Relaxed structures from a DFT study of the gas-phase protolysis NiCl2 + HI → NiClI + HCl

They can include metastable forms and fragments. Learned potentials proposed many of the starting structures.

The products' complex (2 Cl, 1 H, 1 I and 1 Ni atoms, triplet), relaxed in ωB97X-D3(BJ):
5
pbc="F F F"
Ni -0.644 0.108 0.541
Cl 0.808 -0.622 -1.259
Cl 0.76 1.534 1.283
I -2.628 -1.239 0.296
H 1.703 0.22 -0.861

The reactants' complex (2 Cl, 1 H, 1 I and 1 Ni atoms, triplet), relaxed in ωB97X-D3(BJ):
5
pbc="F F F"
Ni -0.333 0.219 -0.937
Cl -0.028 2.211 -0.289
Cl -0.815 -1.487 -2.1
I 0.402 -1.113 1.213
H 0.773 0.171 2.113
